DFT results

Cu2MgGeSe4 (Pc) by r2SCAN+rVV10 => crystallographic density D_x 5.01 g/cm³, energy above the convex hull of competing phases 32 meV per atom, atomization energy per atom 3.68 eV/atom
ErCrCoSi2 (P4/nmm, No. 129) by DFT (PBEsol) => crystallographic density D_x 7.58 g/cm³, energy above the convex hull of competing phases 57 meV per atom, density of states at the Fermi energy 0.43 per eV per atom
VMo2N3 (P2_1/m, No. 11), spin-restricted by r2SCAN meta-GGA => crystallographic density D_x 8.29 g/cm³, atomization energy per atom 5.83 eV/atom, density of states at the Fermi energy 0.266 per eV per atom
V3MoAl2C2 (P6_3/mmc, No. 194) by r2SCAN meta-GGA => crystallographic density D_x 5.56 g/cm³, energy above the convex hull of competing phases 57 meV per atom, atomization energy per atom 5.75 eV/atom, density of states at the Fermi energy 0.48 per eV per atom
Pr2RhPt3 (R-3m, No. 166) by r2SCAN meta-GGA => crystallographic density D_x 13.87 g/cm³, energy above the convex hull of competing phases -1 meV per atom, density of states at the Fermi energy 0.77 per eV per atom
ZrRu2O7 (Cmmm, No. 65) by r2SCAN+rVV10 => crystallographic density D_x 5.39 g/cm³, energy above the convex hull of competing phases 182 meV per atom, atomization energy per atom 5.64 eV/atom
Fe4Ni2Pt (P4/mmm) by r2SCAN meta-GGA => crystallographic density D_x 9.65 g/cm³, energy above the convex hull of competing phases 208 meV per atom, atomization energy per atom 4.78 eV/atom, density of states at the Fermi energy 0.66 per eV per atom
Ba2Ru2ZnSb4 (P-1, No. 2) by r2SCAN meta-GGA => crystallographic density D_x 6.73 g/cm³, energy above the convex hull of competing phases 90 meV per atom, atomization energy per atom 3.75 eV/atom, density of states at the Fermi energy 0.28 per eV per atom
V5Ru2Pt3 (C2/m, No. 12) by r2SCAN meta-GGA => crystallographic density D_x 12.53 g/cm³, energy above the convex hull of competing phases 53 meV per atom, atomization energy per atom 5.78 eV/atom, density of states at the Fermi energy 0.44 per eV per atom
zinc blende gallium bismuthide by r2SCAN+rVV10 => crystallographic density D_x 7.34 g/cm³, atomization energy per atom 2.78 eV/atom, density of states at the Fermi energy 0.051 per eV per atom
Ta2Ir5Si (Cmc21), no spin by r2SCAN meta-GGA => crystallographic density D_x 18.54 g/cm³, atomization energy per atom 7.58 eV/atom, density of states at the Fermi energy 0.434 per eV per atom
P8O17 (P2_1/m, No. 11) by r2SCAN+rVV10 => crystallographic density D_x 2.83 g/cm³, energy above the convex hull of competing phases 32 meV per atom, atomization energy per atom 5.10 eV/atom
Sr3ScInSb4 (P2_12_12_1, No. 19) by r2SCAN meta-GGA => crystallographic density D_x 4.88 g/cm³, energy above the convex hull of competing phases 60 meV per atom, atomization energy per atom 3.47 eV/atom
Rh2Al2Bi (C2/m, No. 12) by r2SCAN+rVV10 => crystallographic density D_x 8.93 g/cm³, energy above the convex hull of competing phases 58 meV per atom, atomization energy per atom 5.20 eV/atom, density of states at the Fermi energy 0.23 per eV per atom
Y3BiO6 (R-3m, No. 166) by r2SCAN+rVV10 => crystallographic density D_x 6.04 g/cm³, energy above the convex hull of competing phases 171 meV per atom, atomization energy per atom 6.38 eV/atom
NiCoMnMo4B7N7SeS7Cl6 (P-3, No. 147) by r2SCAN+rVV10 => crystallographic density D_x 3.66 g/cm³, energy above the convex hull of competing phases 32 meV per atom, atomization energy per atom 5.40 eV/atom